reaction CoCl* + H* → Co* + HCl* on Si-terminated CoSi2(111) by harmonic transition-state theory on rev-vdW-DF2 (remark: this method missed its lab check on barriers) => log10(k_f/s⁻¹) at 200 °C, per site at unit coverages 0.5, log10(k_f/s⁻¹) at 300 °C, per site at unit coverages 2.8, log10(k_f/s⁻¹) at 400 °C, per site at unit coverages 4.5, log10 of the reverse rate constant in s⁻¹ at 300 °C, per site at unit coverages 10.8